First-principles data

r2SCAN+rVV10 gives pentakis(dimethylamido)tantalum adsorbed on clean molybdenum (110) surface (1.12 nm² cell) (remark: the adsorbed molecule has a nearly broken bond) a shortest distance from the molecule's Ta to the surface's Mo of 2.87 Å, a shortest distance from the molecule's N to the surface's Mo of 2.19 Å, a shortest distance from the molecule's C to the surface's Mo of 2.60 Å, an elongation of the molecule's most stretched Ta-N bond on adsorption of 23 % and a net Bader charge of the adsorbed molecule of -0.99 e.